rhombohedral BaCoLa2 (R-3m, #166)
functional: DFT (PBEsol)
minimum optical phonon frequency ω_min at the Γ point (imaginary modes negative): 24.88 cm⁻¹

monoclinic AsSe3Sn2Te (C2, #5)
functional: SevenNet-0 (machine-learned potential)
minimum optical phonon frequency ω_min at the Γ point (imaginary modes negative): -64.46 cm⁻¹

Cd4Mg3S6Se (R3m)
functional: PET-OMat-S+D3(BJ) (machine-learned potential)
minimum optical phonon frequency ω_min at the Γ point (imaginary modes negative): 21.72 cm⁻¹

orthorhombic Hf3NP (Cmcm, #63)
functional: DFT (PBEsol)
minimum optical phonon frequency ω_min at the Γ point (imaginary modes negative): 96.68 cm⁻¹